crystal	symmetry	case	method	remark	result
ordered W$_{0.5}$Mo$_{0.5}$Te$_2$	Cm, No. 8	-1.6% strain applied along the [010] axis	rev-vdW-DF2	-	volume per atom 25 Å^3/atom
NbTaCN	Pmn2$_1$, No. 31	-	SevenNet-l3i5 (machine-learned potential)	-	E − E(Imm2 ordering) -0.220 meV atom⁻¹
Ba2CoS2Br2	I4/mmm	spins alternating (101) planes	DFT (PBE)	-	near-Fermi-level density of states (DOS, window half-width ≈ 0.4 eV) 0.479 states/eV per atom; maximum site-projected spin moment 1.972 Bohr magnetons; energy difference ΔE relative to the calculation started from ferromagnetic (FM) order -10.02 meV per Co atom
Sc$_2$CdS$_4$	I$\bar{4}$, No. 82	-	DFT-LDA	-	E$_f$ -1.5 eV per atom
Pb$_2$Co$_3$S$_2$	R$\bar{3}$m, No. 166	-	SevenNet-l3i5 (machine-learned potential)	-	G$_{VRH}$ 28.73 GPa; isotropic Young's modulus in the Voigt–Reuss–Hill (VRH) scheme 77.00 GPa; elastic modulus C$_{11}$ 140.8 GPa; elastic modulus C$_{12}$ 73.07 GPa; elastic modulus C$_{13}$ 58.44 GPa; elastic modulus C$_{33}$ 88.44 GPa
NbVN2	Pmma	+1.5% biaxial strain in the (010) plane	MACE-MPA-0 (machine-learned potential)	-	volume per atom 10 Å^3/atom
Nb2CuAl	Pmmm	-	PET-MAD-S 1.6 (machine-learned potential)	-	volume per atom 16 Å^3/atom
InAgSi	I4mm, No. 107	-	DFT (PBEsol)	-	near-Fermi-level density of states (DOS, window half-width ≈ 0.2 eV) 0.405 states/eV per atom; average v$_F$ 10.46 10⁵ m/s
ZrHfPbBaO$_6$	Pmmm, No. 47	+2% strain applied along the [010] axis	r2SCAN meta-GGA	-	maximum distance from Pb to its first-shell neighbors 3.006 Å; mean transverse strain ε$_{trans}$ -0.527 %
In4Te2SeS	P3m1	-	r2SCAN+D3(BJ)	-	E$_f$ -0.5 eV per atom
LaOH	Fddd	-	HSE06 hybrid DFT	-	calculated lowest direct bandgap 3.374 eV
FeCoNi	P3m1	-	EAM (force field)	-	volume per atom 11 Å^3/atom
GaBP$_2$	P$\bar{4}$m2, No. 115	at a pressure of 1.5 GPa	r2SCAN meta-GGA	-	lowest zone-center optical phonon frequency (negative if imaginary) 178.7 cm-1
WTa2N3	P-6m2	-	PET-OMat-S (machine-learned potential)	without LO-TO splitting	highest-frequency Γ mode without LO–TO splitting 588 cm-1
TiSnBa$_2$O$_6$	P4/mmm, No. 123	-	PET-MAD-S 1.6 (machine-learned potential)	-	volume per atom 13 Å^3/atom
PtRuW$_6$	P4/mmm, No. 123	-	BLYP	-	E$_f$ 0.1 eV per atom